Calculated properties

formula & symmetry & case & method & remark & highest Γ-point phonon frequency [cm⁻¹] \\
\hline
LaRh2Si2N & I4/mmm & - & DFT (PBEsol) & without LO-TO splitting & 976 \\
Ta5W & P-3m1 & - & DFT (r2SCAN) & without LO-TO splitting & 179 \\
pentacopper silicide & Cmmm & - & DFT (r2SCAN) & without LO-TO splitting & 282 \\
bismuth selenochloride & P63mc & on the lattice of BiSeBr & r2SCAN+D3(BJ) & without LO-TO splitting & 208 \\
VCr2 & Fd-3m & - & hybrid DFT (HSE06) & without LO-TO splitting & 474 \\
BaZnOSe & P3m1 & - & PET-MAD-S 1.6 (machine-learned potential) & without LO-TO splitting & 533 \\
CdHg2ZnTe4 & R3m & - & DFT (r2SCAN) & without LO-TO splitting & 178 \\
ZnNbF6 & P312 & at 5 GPa & SevenNet-l3i5 (machine-learned potential) & without LO-TO splitting & 601 \\
YInS2 & R-3m & - & DFT (r2SCAN) & without LO-TO splitting & 267 \\
Nb3Mo5 & Fmmm & - & DFT (PBEsol) & without LO-TO splitting & 284 \\
Ag2CdPbTe4 & I-42m & - & DFT (LDA) & without LO-TO splitting & 161 \\
ZnSc2O & R3m & - & SevenNet-l3i5 (machine-learned potential) & without LO-TO splitting & 509 \\
SrPb3O4 & I4mm & - & MACE-MPA-0 (machine-learned potential) & without LO-TO splitting & 440 \\
Cu2SnTe3 & Imm2 & at 3 GPa & DFT (r2SCAN) & without LO-TO splitting & 200 \\
Sc3Se2S & Immm & +2% uniaxial strain along [001], other dimensions held & DFT (r2SCAN) & without LO-TO splitting & 357 \\
ordered AlP0.5As0.5 & P3m1 & +1.5% uniaxial strain along [0001] & DFT (PBEsol) & without LO-TO splitting & 410 \\